First-principles data

the Cl_O substitution in the TaN(001)/amorphous SiO2/TaN(001) sandwich containing 4.0 extra O per nm² (distance to the outermost electrode plane 2.5 Å, interface 1, neighbours: 1 Si, 1 Ta, sheet density 8.0×10¹³ cm⁻²) was studied in DFT-PBEsol (remark: one site in one model), where its number of Bader electrons that the electrode gains from the defect equals 0.50 and its Bader charge of the Cl atom equals -0.74 e.